DFT results

| Crystal | Symmetry | Case | Functional | Remark | Result |
|---|---|---|---|---|---|
| LaPt4Zn6 | P-6m2 | - | r2SCAN meta-GGA | - | lattice constant a 7.274 Å; lattice constant c 4.062 Å |
| MnFe2Ga | Fm-3m | (1 1 0) face, 4.0 Å thick | HSE06 hybrid DFT | not the ground state; doubtful | work function 4.5 eV |
| Y2Au2Pb | P42/mnm | (100) surface, 11.9 Å film | HSE06 hybrid DFT | - | density of states within about 0.4 eV of the Fermi level 0.463 states/eV per atom |
| GdPdSb | - | thin film exposing the (10-10) face, ca. 8 Å thick, outermost palladium exchanged for platinum | HSE03 | - | net magnetic moment 2.4 μB per atom |
| Ti5In2Sn | I4/mmm | (1 0 0) face, 6.2 Å thick | r2SCAN meta-GGA | - | mean distance to the nearest neighbour 2.873 Å; distance between the film's outermost nuclei 4.498 Å; shortest distance between two atoms 2.790 Å |
| CoPd2PtSe6 | R-3 | - | GGA-PBEsol | - | density of states within about 0.4 eV of the Fermi level 0.562 states/eV per atom; shear modulus (Hill average) 28.74 GPa; Young's modulus (Hill average) 77.08 GPa; elastic constant C11 137.1 GPa; elastic constant C12 72.46 GPa; elastic constant C13 57.74 GPa |
| barium metastannate | R-3c | - | GGA-PBEsol | - | formation energy -2.3 eV per atom |
| AuBi2Sb | R-3m | (11-20) face, 10.7 Å thick | r2SCAN meta-GGA | - | surface energy 0.4 J/m² |
| Ti2TaMoCo12 | Fmm2 | - | optPBE-vdW | - | net magnetic moment 0.6 μB per atom |
| Li2ThBr6 | P-31m | 2D form, 2 layers thick | LDA (VWN) | - | calculated smallest direct gap 3.956 eV |
| BiGaO3 | R-3 | - | r2SCAN+D3(BJ)-ATM | - | hole mass (harmonic mean over directions) 1.567 m_e |
| PtPd6Ag2 | C2/m | (1 0 0) face, 4.1 Å thick | EAM (force field) | - | surface energy 1.6 J/m² |
| Ru2RhCo5 | P3m1 | - | r2SCAN meta-GGA | - | density of states within about 0.4 eV of the Fermi level 1.006 states/eV per atom; spin polarisation near the Fermi level -22.67 %; largest spin moment on one atom 2.022 μB |
| K4Cu2AsSb | Amm2 | Ge substituting for As, site fraction 1/4 | r2SCAN meta-GGA | - | calculated widest gap near the Fermi level 0.666 eV; calculated gap between filled and empty levels 0.000 eV |
| Nb5S2 | I4/mmm | neutral O interstitial, 35-atom cell | HISS | - | density of states within about 0.4 eV of the Fermi level 0.451 states/eV per atom |
| YMn3AlGa3O12 | R-3 | - | HSE06 hybrid DFT | not the ground state | shear modulus (Hill average) 119.0 GPa; Young's modulus (Hill average) 303.2 GPa; largest spin moment on one atom 3.517 μB; energy of mixing from YMn3Al4O12 and YMn3Ga4O12 in the Im-3 structure 2.977 meV/atom; Poisson's ratio (Hill average) 0.275; longitudinal speed of sound in a polycrystal 8.111 km/s |
| Cr2AgS4 | C2/m | (0 0 1) face, 5.3 Å thick | PET-OMat-S (machine-learned potential) | - | surface energy 0.5 J/m² |
| Hf2TiNi2 | Immm | (001) surface, 8.4 Å film | r2SCAN meta-GGA | - | work function 3.3 eV |
| Y3AgIn3Ge2 | P31m | neutral In-site vacancy, 27-atom supercell, elemental reference states | HSE06 hybrid DFT | doubtful: it includes the strain energy of another functional's geometry | formation energy 0.9 eV |
| ilmenite cadmium metastannate | R-3 | Au substituting for Sn, site fraction 1/8 | LDA+U | - | net spin moment of the cell 0.928 μB; largest spin moment on one atom 0.306 μB |
| ThPo2Br2 | C2/m | Se substituting for Br, site fraction 1/12 | r2SCAN meta-GGA | - | density of states within about 0.4 eV of the Fermi level 0.189 states/eV per atom |
| Y2Sc3 | I4/mmm | - | GGA-PBEsol | - | lattice constant a 3.363 Å; lattice constant c 23.34 Å; density 3.935 g/cm³; mean distance to the nearest neighbour 3.270 Å; shortest distance between two atoms 3.209 Å |
| Ni2Fe2Co2Pd | Pm | - | SevenNet-l3i5 (machine-learned potential) | - | transverse speed of sound in a polycrystal 2.608 km/s; elastic Debye temperature 377.7 K |
| Pd8ON15 | P1 | long dopant–dopant distance | PET-MAD-S 1.6 (machine-learned potential) | - | interaction energy of the pair (negative for attraction) 0.000 eV |